Simulation summary

* cesium scandium sulfide CsScS2 (space group #160), (11-20) face, 9.6-Å-thick slab: r2SCAN+rVV10+SOC E_surf 0.59 J/m2
* lanthanum yttrium gold silicide LaYAuSi3 (space group #69): HISS mean density of states in a window of roughly ±0.4 eV centred on EF 0.262 states/eV per atom